{"formula": "gaseous S(OH)(OiPr)", "case": "name: hydroxo(isopropoxo)sulfur", "xc": "binary-encounter-Bethe (BEB) theory on G0W0 levels//ωB97X-D3(BJ)", "remark": "not checked against measurements", "electron-impact ionization rate constant (Maxwellian EEDF, T_e = 2 eV) [m³/s]": 3.8e-16, "electron-impact ionization rate constant (Maxwellian EEDF, T_e = 3 eV) [m³/s]": 2.9e-15, "electron-impact ionization rate constant (Maxwellian EEDF, T_e = 5 eV) [m³/s]": 1.9e-14, "electron-impact ionization rate constant (Maxwellian EEDF, T_e = 10 eV) [m³/s]": 1e-13}
{"formula": "amorphous oxide of Ga and Zn in the atomic ratio 1:1", "case": "Ga atom (with a share of the trapped electrons; neighbours O at 1.87, 1.89 and 2.10 Å; nearest metal Ga at 2.55 Å; 1.47 Å from the defect) at an O vacancy (charge 0; the missing O was bonded to 2 Ga and 1 Zn; nearest metals Ga at 1.5 Å, Ga at 1.7 Å, Ga at 3.5 Å, Ga at 3.6 Å and Zn at 3.6 Å)", "xc": "LAK ΔSCF on r2SCAN geometries", "remark": "not checked against measurements; a learned potential made the glass; includes a lasting rearrangement of the glass", "XPS chemical shift ΔE_b of the Ga 2p level relative to its mean in the defect-free film [eV]": 0.17}
{"formula": "silicon and cerium co-doped o-HfO2 (Pbcn), dopant contents 3.12% Si and 3.12% Ce of cation sites", "case": "stress-free, one quasi-random Hf30SiCeO64 cell", "xc": "HSE06 on r2SCAN+rVV10 geometries", "remark": "not checked against measurements", "energy above the polar orthorhombic phase (Pca2_1) [meV per formula unit]": -13.7}
{"formula": "gaseous CFCl", "case": "name: chlorofluoromethylene", "xc": "binary-encounter-Bethe (BEB) theory on G0W0 levels//ωB97X-D3(BJ)", "remark": "not checked against measurements", "total electron-impact ionization cross section at 100 eV [Å²]": 5.96, "total electron-impact ionization cross section at 200 eV [Å²]": 4.95, "total electron-impact ionization cross section at 500 eV [Å²]": 3.02, "total electron-impact ionization cross section at 1000 eV [Å²]": 1.86}
{"formula": "As2GaIn", "case": "In recoil, CuAu-ordered zinc blende structure, bonded to 4 As, 144-atom cell at 0 K, kicked along [0.59 -0.24 1], 47° from pointing at a bonded neighbour, on a line that passes 1.1 Å from the As atom 4.7 Å ahead, one trajectory after a recoil of 13.1 eV", "xc": "r2SCAN molecular dynamics", "PKA kinetic energy at t = 7.61 fs [eV]": 12.58, "PKA kinetic energy at t = 10.05 fs [eV]": 12.24, "PKA kinetic energy at t = 15.06 fs [eV]": 11.34, "PKA kinetic energy at t = 22.98 fs [eV]": 9.82, "PKA kinetic energy at t = 34.41 fs [eV]": 8.44, "PKA kinetic energy at t = 49.86 fs [eV]": 6.99}
{"formula": "abstraction reaction VOCl3 + CH3 → VOCl2 + CH3Cl in the gas phase", "xc": "PBE0-D3(BJ)//ωB97X-D3(BJ)", "remark": "the same calculation in ωB97M-V missed its lab check on transition metals' reaction enthalpies", "molar reaction enthalpy Δ_rH at T = 298 K [kJ mol⁻¹]": -42.5}
{"formula": "hafnium zirconate (HfZrO4)", "sg": "Pc, no. 7", "case": "pair made of O-site C and Hf-site Mg, an ordered alloy, in its lowest form at each charge", "xc": "hybrid DFT (HSE06)", "remark": "not checked against measurements", "ΔE_f (q = -2, E_F = E_VBM) at a hydrostatic volume change ΔV/V_0 = -1.5% [meV]": 131, "ΔE_f (q = -2, E_F = E_VBM) at a hydrostatic volume change ΔV/V_0 = +1.5% [meV]": -146, "strain-induced shift in formation energy under -2% in-plane biaxial strain on (001), q = -2, E_F = E_VBM [meV]": 5, "strain-induced shift in formation energy under +2% in-plane biaxial strain on (001), q = -2, E_F = E_VBM [meV]": -173, "change in defect formation energy at -1% strain under uniaxial stress along [100], charge state -2, Fermi level at the VBM [meV]": -126, "change in defect formation energy at +1% strain under uniaxial stress along [100], charge state -2, Fermi level at the VBM [meV]": 102}
{"formula": "reaction NiCp(NO)* → Ni(NO)* + (Cp)* on Si-terminated NiSi2(111) precovered with 5.2 I per nm²", "case": "1.15 nm² cell", "xc": "optB88-vdW//rev-vdW-DF2", "remark": "the same calculation in rev-vdW-DF2 missed its lab check on clean surfaces' barriers", "E_TS relative to the gas-phase reactant [eV]": -0.05}